Within DFT (r2SCAN), trigonal InAu₂LaO₄ (P3̄) is found to have a net magnetic moment μ of 0.00 μB per atom.
triclinic ordered Sc₁.₅In₁.₅NO₃F₈ (P1̄) was studied in hybrid DFT (HSE06), where its calculated energy gap equals 5.65 eV.
tetragonal Zn₃As₂ (P4₂/nmc) (non-spin-polarized) was studied in r2SCAN+rVV10, where its ΔHf equals -0.20 eV per atom. Experiment gives Zn3As2 (P42/nmc) a formation enthalpy of -136 kJ/mol.
Within hybrid DFT (HSE06), tetragonal Fe₁₇K₁₃O₃₂ (I4̄) is found to have a mean atomic volume of 16.0 Å^3/atom.
Within r2SCAN+DMFT at 600 K with a fixed double counting, paramagnetic, orthorhombic AlFeV (Imma) (double counting: fixed, bands: r2scan, kelvin: 600) is found to have a DMFT bandgap Eg in the PM phase of 0.0 eV, a maximum single-axis long-lived local moment of the paramagnetic phase from DMFT of 0.90 Bohr magnetons and a maximum root-mean-square z component of the instantaneous local moment in DMFT of 1.98 Bohr magnetons.
orthorhombic NbTaIrO₇ (Pna2₁) was studied in r2SCAN+rVV10, where its volumetric mass density equals 8.33 g/cm3, its energy above the lowest-energy combination of other phases equals 58 meV per atom, its crystal binding energy relative to isolated atoms equals 6.63 eV per atom and its DOS at EF equals 0.16 per eV per atom.
monoclinic PdAgRbSe₂ (P2₁/m) was studied in r2SCAN+rVV10, where its compression modulus equals 48 GPa.
orthorhombic SnCoNiO₅ (Pna2₁) was studied in r2SCAN+U+rVV10, where its ΔHf equals -1.24 eV per atom.